Calculated properties

orthorhombic Ca-La-Ga compound Ca5LaGa6 (Cmmm, #65) was studied in r²SCAN, where its interband ε_2 at 0.5 eV equals 58, its interband ε_2 at 0.75 eV equals 33, its interband ε_2 at 1 eV equals 23, its interband ε_2 at 1.25 eV equals 20, its interband ε_2 at 1.5 eV equals 21 and its interband ε_2 at 2 eV equals 15.

ScMg5Cu6 (Cmmm) was studied in r²SCAN, where its average net Bader charge per Sc atom equals 1.49 e, its average net Bader charge per Mg atom equals 1.55 e and its average net Bader charge per Cu atom equals -1.54 e.

orthorhombic La-Ag-Au compound LaAgAu (Immm, #71) was studied in r²SCAN, where its spectral extent of optical hyperbolicity equals 0.00 eV and its average interband dielectric loss factor ε″ over the 800–2500 nm band equals 37.

monoclinic Y2AlCrO6 (yttrium aluminum chromium oxide) (P21/c, #14) was studied in r2SCAN+U, where its B/G ratio equals 1.84, its longitudinal sound velocity equals 8.08 km s⁻¹, its transverse elastic wave velocity v_t equals 4.54 km s⁻¹, its Debye sound velocity v_D equals 5.05 km s⁻¹, its Debye characteristic temperature equals 684 K and its theoretical minimum κ_L equals 2.0 W/m-K.

LaMn4Sb12 (Im-3) was studied in r²SCAN, where its antimony 5s occupation number per atom equals 1.7, its E_F-referenced center of mass of the occupied Sb 5s partial DOS equals -9.57 eV, its antimony 5p occupation number per atom equals 3.4 and its E_F-referenced center of mass of the occupied Sb 5p partial DOS equals -3.21 eV.

Within r²SCAN, tetragonal YPd6Ge (yttrium palladium germanide) (P4/mmm, #123) is found to have a N(E_F) of 0.29 per eV per atom.

triclinic BaF12P2 (P1, #1) was studied in r2SCAN+rVV10, where its electron effective mass parallel to the layers equals 0.66 m_0, its electron DOS effective mass equals 0.73 m_0, its 300 K effective density of conduction-band states N_C equals 1.6e+19 per cm³, its energy offset of the second conduction band from the first equals 1.18 eV, its effective mass (holes) equals 49 m_0 and its density-of-states mass m_d* for holes equals 31 m_0.

monoclinic V-Mo-Pd compound VMoPd3 (C2/m, #12) was studied in r²SCAN, where its avg. Bader vol. (V) equals 10.5 Å³, its avg. Bader vol. (Mo) equals 14.3 Å³ and its avg. Bader vol. (Pd) equals 16.4 Å³.